Calculated properties

Calculations on Mn on Ga's site next to Zn on Ga's site in wurtzite GaN [P63mc] (charge -1, spin 2, about Cs symmetry, nucleus: Ga with 4 N at 1.92 to 1.96 Å, 3.16 Å from the atom with the most spin, mean of 2 alike) with PBEsol on HSE06 geometries (remark: the isotropic part lacks core polarization) yield a Fermi contact term for ⁶⁹Ga of 13.7 MHz and a Ga-69 dipolar hyperfine constant A_dip (A∥ = A_iso + 2A_dip) of 0.83 MHz.
Calculations on gallium-site iridium (IrGa) in beta-Ga2O3 (charge +2, spin 1, on the Ga site with 6 O at a mean 2.00 Å, about Cs symmetry, nucleus: Ga with 6 O at 1.90 to 2.21 Å, 3.17 Å from the atom with the most spin, mean of 2 alike) with r²SCAN on HSE06 geometries (remark: the isotropic part lacks core polarization; in a test radical the isotropic part was over 25% off the all-electron value) yield a Fermi contact term for ⁶⁹Ga of 18.2 MHz and a Ga-69 dipolar hyperfine constant A_dip (A∥ = A_iso + 2A_dip) of 1.54 MHz.
Calculations on the boron-hydrogen pair (B_Ga–H_i) in zinc-blende GaAs [F-43m, No. 216] (charge 0, spin 1/2, about C3v symmetry, nucleus: Ga with 4 As at 2.44 to 2.46 Å, 5.95 Å from the atom with the most spin, mean of 3 alike) with DD-PBE0 on HSE06 geometries (remark: the isotropic part lacks core polarization) yield a Fermi contact term for ⁶⁹Ga of 46.0 MHz and a Ga-69 dipolar hyperfine constant A_dip (A∥ = A_iso + 2A_dip) of 3.79 MHz.